trigonally bonded (sp²) a-BN, one NH3 molecule, at one cell's lowest site, centred 2.39 Å from the nearest atom of the undisturbed glass, closest contact N to B 1.55 Å by r2SCAN+rVV10 (remark: not checked against measurements; the glass is a bond-switching model; bonds of the glass change; for the intact gas, which may also react with the glass; counted from a lower form of the glass) -> binding energy of the dissolved species in the host (free gas as zero, negative if bound) -3.25 eV, vibrational zero-point contribution to the solution energy E_sol 0.14 eV
monoclinic HfO2 (space group P21/c), Te on O's site, on the O site with 4 Hf neighbours at a mean 2.20 Å, net spin 1 μB at charge +5 and 0 μB at charge +4, in a metastable form at charge +5 by DD-r2SCAN (remark: it has rearranged away from the named sites; one charge is never the lowest (negative U); an unsure charge correction) -> trap level Et − Ev (4+/5+) 1.12 eV, trap depth Ec − Et (4+/5+) 5.46 eV